Calculated properties

- Zr2HfSe3S3 in No. 1: PET-OMat-S+D3(BJ) (machine-learned potential) heat of formation -1.51 eV/atom
- NaCaYF6 in P3: HSE06 hybrid DFT computed VBM–CBM gap 9.82 eV
- GaAuSe2 in No. 115: BEEF-vdW (remark: without LO-TO splitting) highest-frequency Γ mode without LO–TO splitting 235 1/cm
- IrAgS2 in No. 166: CAM-B3LYP computed direct band gap 4.284 eV
- WV2N in C2/m: r²SCAN+SOC N(E) within ~0.2 eV of EF 0.658 states/eV per atom, average Fermi velocity 3.864 10⁵ m/s
- ZnMg3Se4 in No. 215: r2SCAN meta-GGA average volume per atom 25.4 Å3/atom
- Bi2HfBaO8 in No. 12: MACE-MPA-0 (machine-learned potential) frequency of the lowest Γ-point optical mode (negative values denote imaginary frequencies) 43.79 1/cm
- ZnRh2In in Fm-3m: GGA-PBEsol average volume per atom 14.7 Å3/atom